Calculated properties

Q: What does HSE give for Al3CuSb2Te2 (P-4m2)?
A: The computed energy gap is 1.6 eV.

Q: What does r²SCAN give for orthorhombic TiLaO3?
A: The maximum atomic magnetic moment μ_max is 0.55 Bohr magnetons and the absolute value of the spin polarization at EF is 0.00 %.
As measured, it has an ordered moment of 0.45 μB (orthorhombic, for Ti, 10 K).

Task: estimate the PBEsol, with the gap widened to HSE06's result for BN (P63/mmc) (carriers: holes).
Answer: optical dielectric constant ε∞ with the gap opened to match HSE06 3.5 and static dielectric constant ε0 with a scissor correction to the HSE06 gap 4.8

Q: What does r²SCAN give for WMg2CaN4 (Pmn21)?
A: The mass per unit volume is 4.86 g/cc, the decomposition energy (negative if stable) is 1 meV per atom and the cohesive energy of the solid is 5.22 eV atom⁻¹.

Q: What does r²SCAN give for Ga2MgN2 (R-3m) (temperature: 300)?
A: The lattice contribution to the c-axis thermal conductivity at 300 K from Boltzmann transport theory at the r2SCAN level is 23.06 W m-1 K-1.

Task: estimate the r²SCAN+rVV10 result for Rb9In4As7 (Cmce).
Answer: bulk modulus B 20 GPa

Task: estimate the HSE result for ordered InAs0.5P0.5 (P-4m2) (temperature: 300).
Answer: HSE06 κph(300 K) along the crystallographic c axis from the Peierls–Boltzmann equation 45.41 W m-1 K-1

Task: estimate the HSE result for BaAs2O6 (P63/mcm).
Answer: formation energy from the elements -1.8 eV atom⁻¹